Computed values

Si on C's site near the interface of SiO2 on 4H-SiC(11-20) (6.8 Å into the 4H-SiC from interface 1, at a site bonded to 4 Si) was studied in r2SCAN (remark: one site in one model; the same calculation in HSE06 missed its lab check), where its ε(+1/0) − E$_{VBM}$, 4H-SiC equals 0.04 eV.